Simulation summary

Task: estimate the HSE06 on r²SCAN geometries result for an O atom (bonded to 3 Ga; 2.80 Å from the defect) at interstitial H (charge -1; as H on metal; nearest metals Ga at 1.5 Å, Ga at 2.8 Å, Ga at 3.1 Å, Ga at 3.3 Å and In at 3.4 Å) in amorphous InGaO_x (In/Ga = 1/5) (remark: such values missed their lab check; a learned potential made the glass; usually not the lowest form at this charge).
Answer: C_Q(¹⁷O) 5.30 MHz

Q: What does HSE06+rVV10 on r²SCAN+rVV10 geometries give for one Fe atom on a free-standing h-BN monolayer with a four-atom vacancy (one N atom plus its three nearest neighbors removed) (remark: not checked against measurements; leaving the opening costs more)?
A: The energy barrier for passing through the monolayer from the landing site is 0.07 eV.

Task: estimate the r²SCAN result for an In atom (bonded to 5 O; 2.56 Å from the defect) at an O vacancy holding one H (charge -1; as H on metal; the missing O was bonded to 2 In and 1 Ga; nearest metals Ga at 2.1 Å, Ga at 2.3 Å, In at 2.6 Å, In at 2.8 Å and In at 3.5 Å) in amorphous-phase InGaZnO4 (remark: such values missed their lab check, which had only other elements; a learned potential made the glass; it may ionize in a larger cell; metals trap two of the electrons, and in HSE06 such forms are almost never as stable as charge +1).
Answer: C_Q (e²qQ/h) of ¹¹⁵In -248 MHz and EFG tensor asymmetry 0.58

Task: estimate the PBE0-D3(BJ) result for the gas-phase reaction SbMe2(OMe) → SbMe2 + OMe (remark: not checked against measurements).
Answer: bond dissociation energy at 298 K (as an enthalpy) 271.6 kJ mol⁻¹ and reaction entropy at 298 K and 1 bar 156 J/(mol K)

Task: estimate the HSE06 on r²SCAN+rVV10 geometries result for monolayer WS2 on a polar monolayer of CuInP2S6 (2×2 on 1×1 cells, the polar layer strained to fit, the polar layer's dipole away from WS2, which lies on its side without the Cu) (remark: not checked against measurements).
Answer: computed band gap Eg 1.32 eV

Task: estimate the r²SCAN + Landauer transport result for substitutional B (on Si) at the (101) twin interface in Strukturbericht C54 TiSi2 (2.49 solute atoms per nm², with a the shortest axis and c the longest) (remark: this method missed its lab check on pure metals' clean boundaries; may not be converged).
Answer: additional specific resistance due to the solute -0.038 fΩ m², specific resistance (resistance × area) 0.944 fΩ m², average electron reflection coefficient 37.8 % and Landauer conductance per unit cross-sectional area 0.4003 ×10¹⁵ S/m²

Task: estimate the B2GP-PLYP-D3(BJ)//ωB97X-D3(BJ) result for the gas-phase dissociative ionization e⁻ + MoCl3(NMe2) → MoCl3⁺ + NMe2 + 2 e⁻ (remark: not checked against measurements).
Answer: thermochemical reaction threshold ΔE(0 K) 11.94 eV

Q: What does transition-state theory with Eckart tunneling on PBE0-D3(BJ)//ωB97X-D3(BJ) give for the gas-phase proton-transfer reaction Al(CH3)3 + H2O2 → Al(CH3)2(OOH) + CH4 (remark: the same calculation in ωB97M-V missed its lab check on rates; overstated, as the saddle lies below the reactants)?
A: The log10(k∞/cm³ molecule⁻¹ s⁻¹) at 100 °C is -12.3, the log10(k∞/cm³ molecule⁻¹ s⁻¹) at 200 °C is -12.5, the log10(k∞/cm³ molecule⁻¹ s⁻¹) at 300 °C is -12.7 and the log10(k∞/cm³ molecule⁻¹ s⁻¹) at 400 °C is -12.7.